Computed values

zinc-blende SiGe(110) slab, H-terminated 5.9 Å slab by PW91 => ionization energy 4.8 eV
Zr3NbC4 (R-3m), neutral C interstitial, 32-atom cell, from the pure elements by PET-OMat-S (machine-learned potential) => ΔEf 3.7 eV
W2Mo(10-10) slab (P-3m1), slab thickness = 15.4 Å by LDA => mean distance to the closest neighbouring atom 2.626 Å, film thickness t from the outermost nuclear positions 13.71 Å, min. internuclear distance 2.519 Å
SnGe2SSe2 (P3m1) by PET-OMAD-S (machine-learned potential) => K0 46 GPa
PtPdGe2 (Pmc21), (010) surface, 12.5 Å film by PET-OMat-S (machine-learned potential) => surface formation energy 1.3 J/m²
Ru5Ir (R32) by rev-vdW-DF2 => density of states within about 0.4 eV of the Fermi energy 0.828 states/eV per atom
HgZnSSe (P3m1), (11-20) surface, 8.1 Å film by PBEsol => ionization energy 5.8 eV
wurtzite InP(10-10) slab (P63mc), slab thickness = 3.6 Å by RPBE+D3 (remark: doubtful: it includes the strain energy of another functional's geometry) => surface formation energy 0.5 J/m² [lab value: InP (F-43m): surface energy 0.86 J/m² (single crystal, (110) face, indentation bend fracture)]
4H-Ge (P63/mmc), (0001) surface, 13.3 Å film, hydrogen-capped by PW91 => CBM depth below vacuum 4.4 eV
InGaSSe (R3m) by PBE+D3(BJ) => lowest ω_opt(Γ) (< 0 if imaginary) 50.98 cm⁻¹
KH2OCl3 (Pc) by PBEsol => calculated density 1.867 g/cc, mean distance to the closest neighbouring atom 1.772 Å, a-axis length 4.250 Å, unit-cell parameter b 8.806 Å, cell length c 8.393 Å, conventional unit-cell parameter β 112.2 deg
TiSiC2(11-20) slab (P3m1), slab thickness = 8.0 Å by PBE => mean distance to the closest neighbouring atom 1.904 Å, film thickness t from the outermost nuclear positions 6.706 Å, min. internuclear distance 1.788 Å